DFT results

Q: What does DFT (r2SCAN) give for trigonal SrCaCu2As2 in #164 (under uniaxial strain of +1.5% in the [0001] direction, other dimensions fixed)?
A: The total energy per atom referenced to zero strain is 1.105 meV atom⁻¹ and the uniaxial normal stress (compression negative) is 1.355 GPa.